Q: What does DFT-LDA give for monoclinic ordered Ta₀.₂₅Nb₀.₇₅P (C2) (uniaxial strain ∥ [100]: -1%)?
A: The calculated E_gap is 0.0 eV.